Simulation summary

Crystal & Space group & Case & Functional & D(E) averaged from about 0.4 eV below to about 0.4 eV above E$_F$ [states/eV per atom] \\
\hline
C$_5$O$_3$Ti$_8$ & R$\bar{3}$m & V$_{Ti}$[0] defect (next to 4 C and 2 O), 32-atom supercell & vdW-DF-cx & 0.325 \\
O$_6$SrTa$_3$ & R3m & V$_{Sr}$[0] defect, 50-atom supercell & r2SCAN+SOC & 0.384 \\